First-principles data

(0001) slab in vacuum with 7 cation layers cleaved from bulk wurtzite GaN (space group P6_3mc), 2×2 cell of 35 Å², terminated by 3 OH⁻ (positive face) and 3 H⁺ (negative face), with 1 Ga replaced by Sc in the middle layers | PBEsol on r2SCAN+rVV10 geometries (remark: not checked against measurements) | solution energy (taking up rock-salt ScN and giving off wurtzite GaN) 1.210 eV per Sc
BN (space group F-43m), C-Be pair (C<sub>N</sub>–Be<sub>B</sub>), charge 0, atom: Be with 3 N at 1.59 Å and 1 C at 2.04 Å, part of the defect | r2SCAN | ground-state q<sub>Bader</sub>(Be) 1.66 e
reaction CH4* → CH3* + H* on Ni-terminated δ-Ni2Si(100) (axes b < a < c) precovered with 7.6 CH3 per nm², in-plane cell area 1.05 nm² | rev-vdW-DF2 (remark: this method missed its lab check on clean surfaces' barriers; the layer rearranges into a higher form than its reference, and a lower one may exist; the search may have missed a lower arrangement of the layer) | activation energy from the adsorbed reactant 1.88 eV | E<sub>TS</sub> − E(separately adsorbed products) 0.26 eV | transition-state energy referenced to the vapor-phase reactant 1.75 eV | change in transition-state energy from the clean surface, with both energies relative to the gas 1.18 eV
amorphous InGaZnO_x (In/Ga/Zn molar ratio 1/2/1), Ga atom (bonded to 4 O; 2.70 Å from the defect) at interstitial H (charge -1; as H on metal; nearest metals Ga at 1.6 Å, Ga at 2.7 Å, Zn at 2.7 Å, Zn at 3.0 Å and Zn at 3.3 Å) | r2SCAN (remark: such values missed their lab check; a learned potential made the glass; usually not the lowest form at this charge) | NQCC C_Q for Ga-71 17.0 MHz | asymmetry η<sub>Q</sub> of the quadrupole coupling tensor 0.83
hydroxylated α-Al2O3(0001), with 15.3 bridging OH per nm², reaction O-H* + InEt3 → O-InEt2* + C2H6 (first ligand exchange), 1.37 nm² cell | transition-state theory on HSE06-D3(BJ)//r2SCAN+rVV10 (remark: r2SCAN+rVV10 missed its lab check on barriers) | decadic logarithm of the unimolecular rate constant (s⁻¹) for reaction of the adsorbed complex at 100 °C -1.2 | decadic logarithm of the unimolecular rate constant (s⁻¹) for reaction of the adsorbed complex at 200 °C 1.8 | decadic logarithm of the unimolecular rate constant (s⁻¹) for reaction of the adsorbed complex at 300 °C 3.7 | decadic logarithm of the unimolecular rate constant (s⁻¹) for reaction of the adsorbed complex at 400 °C 5.0
[Zr(C<sub>2</sub>H<sub>3</sub>O<sub>2</sub>)(OH)(H<sub>2</sub>O)<sub>5</sub>]²⁺ in aqueous solution, dodecahedral, singlet, ligand bound by 2 carboxyl O; ligand, in any protonation state: acetate | B3LYP-D4/C-PCM with no outer waters | r(O–H) for the most positive H 0.972 angstrom | E<sub>ZPE</sub> 491.0 kJ mol⁻¹ | coordination number of Zr 8
amorphous InGaZnO_x (In/Ga/Zn molar ratio 3/1/2), O atom (bonded to 2 In and 2 Zn; 3.29 Å from the defect) at an O vacancy (charge 0; the missing O was bonded to 3 In and 1 Ga; nearest metals In at 1.9 Å, In at 2.1 Å, In at 2.3 Å, Ga at 2.9 Å and Zn at 3.3 Å) | r2SCAN (remark: such values missed their lab check; a learned potential made the glass) | ¹⁷O QCC (C_Q) 2.53 MHz | asymmetry η<sub>Q</sub> of the quadrupole coupling tensor 0.77
amorphous In-Ga oxide (In:Ga = 1:1), O atom (bonded to 3 Ga; 3.23 Å from the defect) at an O vacancy with one H 3.0 Å away (charge +1; as H on metal; the missing O was bonded to 2 In and 2 Ga; the metals nearest to the vacant site are In at 2.2 Å, Ga at 2.4 Å, Ga at 2.4 Å, In at 2.8 Å and Ga at 3.4 Å) | HSE06 on r2SCAN geometries (remark: such values missed their lab check; a learned potential made the glass) | ¹⁷O QCC (C_Q) 5.33 MHz